The (10-12) surface of NbC (space group P63/mmc) was studied in r2SCAN, where its E_surf equals 2.47 J m-2. Measurements on NbC (Fm-3m) find a mean surface energy of 2.35 J/m². Within r2SCAN+rVV10, InGeTe2 (110) (space group P2_1/c, monoclinic) (remark: perhaps lowered by a distortion) is found to have an E_surf of 0.23 J m-2. zinc disulfide (100) (space group Pa-3, cubic) was studied in r2SCAN, where its E_surf equals 0.31 J m-2. The (010) surface of K (space group P63/mmc) was studied in r2SCAN, where its E_surf equals 0.12 J m-2. As measured, K (bcc, Im-3m) has a mean surface energy of 0.149 J/m². Within r2SCAN, the (10-12) surface of NaSr2Ta3O9 (space group P-3c1) is found to have an E_surf of 1.42 J m-2. Within r2SCAN, ZrTiB4 (10-12) (space group P6/mmm, hexagonal) is found to have an E_surf of 3.06 J m-2. Within r2SCAN, scandium digermanide (061) (space group Cmcm, orthorhombic) is found to have an E_surf of 1.01 J m-2. Within r2SCAN, the (100) surface of Cs2NaIrF6 (space group Fm-3m) is found to have an E_surf of 0.44 J m-2. Within r2SCAN, Ca4YO5 (310) (space group I4/m, tetragonal) is found to have an E_surf of 0.67 J m-2. Within r2SCAN, chalcopyrite NaPN2 (001) is found to have an E_surf of 1.87 J m-2. The (101) surface of chalcopyrite GaAlAs2 (space group I-42d) was studied in r2SCAN, where its E_surf equals 1.05 J m-2. The (011) surface of Ca2BiNbO6 (space group P21/c) was studied in r2SCAN (remark: perhaps lowered by a distortion), where its E_surf equals 0.66 J m-2. The (11-28) surface of CaO (space group P63/mmc) was studied in r2SCAN, where its E_surf equals 1.16 J m-2. Measurements on CaO (Fm-3m) find a mean surface energy of 1.37 J/m² (296 K, surface enthalpy from heat of dissolution of powder, heat of solution calorimetry). Sc4SbTe3 (100) (space group I4/mmm, tetragonal) was studied in r2SCAN+rVV10, where its E_surf equals 0.61 J m-2. Within r2SCAN, Hg2GeSiP4 (103) (space group I-4, tetragonal) (remark: may be polar) is found to have an E_surf of 0.73 J m-2. The (211) surface of L12 AgAu3 (space group Pm-3m) was studied in r2SCAN, where its E_surf equals 1.04 J m-2.